Computed values

We ran DD-PBE0 on HSE06 geometries on a Hf interstitial in diamond cubic silicon (Fd-3m) (charge 0, spin 1, about C3v symmetry, nucleus: Si with 4 Si at 2.31 to 2.46 Å and 1 Hf at 2.52 Å, 2.52 Å from the atom with the most spin, mean of 3 alike) (remark: the ground state is unsure; sensitive to the k-mesh) and found that its net spin within the atom's Voronoi cell is 0.053 electrons. We ran DD-PBE0 on HSE06 geometries on Si on the N site next to a N monovacancy in beta-silicon nitride (P6_3/m) (charge +1, spin 1/2, on the N site with 3 Si at a mean 1.73 Å and the N site with 3 Si at a mean 1.74 Å, about C1 symmetry, nucleus: Si with 2 N at 1.79 to 1.82 Å and 1 Si at 2.22 Å, 2.62 Å from the atom with the most spin) and found that its net spin within the atom's Voronoi cell is 0.162 electrons. When Ti substituting for Hf next to an O monovacancy in baddeleyite-type hafnium oxide (charge -2, spin 1, on the O site with 4 Hf at a mean 2.20 Å, about C1 symmetry, nucleus: Hf with 6 O at 2.03 to 2.26 Å, 3.41 Å from the atom with the most spin) is calculated with r2SCAN on HSE06 geometries, the net spin within the atom's Voronoi cell is 0.026 electrons. When Si on the C site in 4H-silicon carbide (4H polytype, charge +1, spin 1/2, on the quasi-cubic site of C, about C1 symmetry, nucleus: Si with 4 Si at 2.16 to 2.22 Å, part of the defect and with the most spin) is calculated with r2SCAN on HSE06 geometries, the net spin within the atom's Voronoi cell is 0.225 electrons. When C substituting for O next to a H interstitial in low quartz (silica) (charge 0, spin 1/2, about C1 symmetry, nucleus: Si with 3 O at 1.61 to 1.62 Å and 1 C at 1.80 Å, 1.8 Å from the atom with the most spin, mean of 2 alike) is calculated with PBEsol on HSE06 geometries, the net spin within the atom's Voronoi cell is 0.021 electrons.